Calculations on tetragonal SrCu2O2 (space group I41/amd) with r²SCAN+rVV10 yield a formation energy from the elements of -1.5 eV atom⁻¹. Calculations on LaHfSbO6 (space group P312) with r2SCAN yield a formation energy from the elements of -3.0 eV atom⁻¹. With r2SCAN, we obtain for orthorhombic HfZr2Cu (space group Cmcm) a formation energy from the elements of -0.1 eV atom⁻¹. With HSE06, we obtain for triclinic Sr4TiN4 (space group P-1) a formation energy from the elements of -1.0 eV atom⁻¹. With r²SCAN+U, we obtain for triclinic Fe17O18 (space group P-1) a formation energy from the elements of -1.5 eV atom⁻¹. With r²SCAN+U, we obtain for rhombohedral Sr9Ni7O21 (space group R-3c) a formation energy from the elements of -2.1 eV atom⁻¹. With r2SCAN, we obtain for hexagonal LuPt2Al (space group P63/mmc) a formation energy from the elements of -1.3 eV atom⁻¹. With r2SCAN, we obtain for zincblende zinc sulphide a formation energy from the elements of -1.0 eV atom⁻¹. Experiment gives it a formation enthalpy of -205.98 kJ/mol, or -1.0674 eV/atom (298 K, more stable of two crystalline forms).